DFT results

[optB88-vdW] NaCaLuH6 in P-6, neutral O interstitial, 54-atom cell: calculated largest gap near EF = 3.338 eV, calculated highest occupied to lowest unoccupied eigenvalue gap = 3.338 eV
[DFT (r2SCAN)] Mg5La2Y(110) surface in I4/mmm, No. 139, t_film = 10.3 Å: N(E) within ~0.2 eV of EF = 0.770 states/eV per atom
[rev-vdW-DF2] Sr2Pt4AlSi3 in P-4m2, No. 115, neutral vacant Pt site (Va_{Pt}) (site 1 of 3), 30-atom supercell: N(E) within ~0.4 eV of EF = 0.502 states/eV per atom
[r²SCAN+D3(BJ)] GeS2 in P42/nmc, Sn substituting for S, 1 in 16: substitutional energy = 1.40 eV